At the HSE06 on r2SCAN geometries level, an O atom (bonded to 2 Ga and 2 Zn at 1.89 to 2.19 Å) in amorphous multicomponent oxide with In, Ga and Zn cations in a mole ratio of 1:3:2 (quenched structure 5, no defects) (remark: such values missed their lab check; a learned potential made the glass; the sign means little, as η is near 1) shows a C_Q (e²qQ/h) of ¹⁷O of -1.68 MHz.
According to LAK on r2SCAN geometries, an O atom (bonded to 4 In; 2.81 Å from the defect) at interstitial H (charge +1; as a hydroxyl; nearest metals In at 2.5 Å, In at 2.7 Å, In at 2.7 Å, In at 2.9 Å and In at 3.2 Å) in amorphous oxide of In and Ga in the atomic ratio 3:1 (remark: such values missed their lab check; a learned potential made the glass) has a C_Q (e²qQ/h) of ¹⁷O of 3.70 MHz.
According to LAK on r2SCAN geometries, an O atom (bonded to 2 In, 1 Ga and 1 Zn; 2.94 Å from the defect) at an O vacancy holding two H (charge +2; as one H on metal and a hydroxyl; the missing O was bonded to 1 In and 2 Ga; nearest metals Ga at 1.9 Å, Ga at 2.1 Å, In at 2.3 Å, Zn at 2.9 Å and Zn at 3.1 Å) in am-InGaZnO4 (remark: such values missed their lab check; a learned potential made the glass; includes a lasting rearrangement of the glass) has a C_Q (e²qQ/h) of ¹⁷O of -1.49 MHz.
At the LAK on r2SCAN geometries level, an O atom (bonded to 1 In and 2 Ga; to 2 In and 2 Ga without the defect; 2.01 Å from the defect) at interstitial H (charge -1; as a hydroxyl; nearest metals Ga at 2.5 Å, In at 2.5 Å, Ga at 2.5 Å, Ga at 2.8 Å and In at 2.9 Å) in amorphous oxide of In and Ga in the atomic ratio 1:5 (remark: such values missed their lab check; a learned potential made the glass; metals trap two of the electrons, and in HSE06 such forms are almost never as stable as charge +1) shows a C_Q (e²qQ/h) of ¹⁷O of 4.76 MHz.